Computed values

Within r2SCAN, FeSi-type RuSi is found to have a cv at 298 K of 0.331 J/g·K. MgK₆O₄ (P6₃mc, hexagonal) was studied in r2SCAN, where its cv at 298 K equals 0.766 J/g·K. Within r2SCAN, K₂CdCr₂O₈·2H₂O (P1̄, triclinic) is found to have a cv at 298 K of 0.677 J/g·K. Within r2SCAN, MnKP (P4/nmm, tetragonal) is found to have a cv at 298 K of 0.559 J/g·K. Cr₅AlS₈ (F4̄3m, cubic) was studied in r2SCAN, where its cv at 298 K equals 0.561 J/g·K. Ag2Al2Te3Se (C2) was studied in r2SCAN+rVV10, where its cv at 298 K equals 0.256 J/g·K. Within r2SCAN+U, K₂Fe(SO₄)₂·2H₂O (P1̄, triclinic) is found to have a cv at 298 K of 0.804 J/g·K. Within r2SCAN, Ga₂SiO₄F₂ (Pnma, orthorhombic) is found to have a cv at 298 K of 0.581 J/g·K. Within r2SCAN, MoMgO₄ (Cmcm, orthorhombic) is found to have a cv at 298 K of 0.591 J/g·K. Within r2SCAN, NaNbS6 (Cc) is found to have a cv at 298 K of 0.570 J/g·K. GaCdCuS₃ (Cm, monoclinic) was studied in r2SCAN, where its cv at 298 K equals 0.398 J/g·K. CuBi₅S₈ (C2, monoclinic) was studied in r2SCAN, where its cv at 298 K equals 0.242 J/g·K. layered perovskite Ti₂La₂O₇ (P2₁, monoclinic) was studied in r2SCAN, where its cv at 298 K equals 0.442 J/g·K. Within r2SCAN+U, double perovskite MnCoY₂O₆ is found to have a cv at 298 K of 0.499 J/g·K. Within r2SCAN, PdTiF6 (R-3) is found to have a cv at 298 K of 0.618 J/g·K. Within r2SCAN, CdMg₂O₃ (P3̄m1, trigonal) is found to have a cv at 298 K of 0.572 J/g·K. Within r2SCAN, chalcopyrite BeSiN₂ is found to have a cv at 298 K of 0.764 J/g·K. Na3VOS3 (Cmc21) was studied in r2SCAN, where its cv at 298 K equals 0.753 J/g·K. Within r2SCAN+rVV10, LaRbSeS (R3m, rhombohedral) is found to have a cv at 298 K of 0.287 J/g·K. AlScY₂O₆ (P2₁/c, monoclinic) was studied in r2SCAN, where its cv at 298 K equals 0.545 J/g·K. Within r2SCAN, AgYSe₂ (P2₁2₁2₁, orthorhombic) is found to have a cv at 298 K of 0.272 J/g·K. Within r2SCAN, AlGaZnO₄ (Imma, orthorhombic) is found to have a cv at 298 K of 0.552 J/g·K. Within r2SCAN, Ba2CuO2F2 (I4/mmm) is found to have a cv at 298 K of 0.384 J/g·K. Within r2SCAN, orthorhombic perovskite NbRbO₃ is found to have a cv at 298 K of 0.440 J/g·K. (H3O)NO3 (Pna21) was studied in r2SCAN+rVV10, where its cv at 298 K equals 1.11 J/g·K. Within r2SCAN, EuOHBr (C2/m, monoclinic) is found to have a cv at 298 K of 0.318 J/g·K. Within r2SCAN+rVV10, Sr₄GeTe₅ (I4, tetragonal) is found to have a cv at 298 K of 0.230 J/g·K. Ba(BrO3)2·H2O (C2/c) was studied in r2SCAN, where its cv at 298 K equals 0.516 J/g·K. NaCsSe (P4/nmm, tetragonal) was studied in r2SCAN+rVV10, where its cv at 298 K equals 0.310 J/g·K. Within r2SCAN+U+rVV10, C₄H₂₀MnN₂O₁₀S₂ (P1̄, triclinic) is found to have a cv at 298 K of 1.06 J/g·K. rhombohedral ScCuO₂ was studied in r2SCAN, where its cv at 298 K equals 0.556 J/g·K. Within r2SCAN, CuB₂S₄O₁₆ (P1̄, triclinic) is found to have a cv at 298 K of 0.703 J/g·K.